Ga5Co4Ti (P4/mmm, No. 123) was studied in r²SCAN, where its electric field gradient Vzz at Ti equals 3.09 ×10²¹ V/m², its EFG asymmetry parameter η at the Ti site equals 0.26, its Ti quadrupolar coupling constant CQ (absolute value) equals 18.5 MHz and its highest-frequency Ti NQR line equals 3.93 MHz. RhLa6Se5 (C2/m, No. 12) was studied in r²SCAN+rVV10, where its real dielectric function ε1(633 nm) equals 1.4 and its ε2 at 633 nm equals 4.6.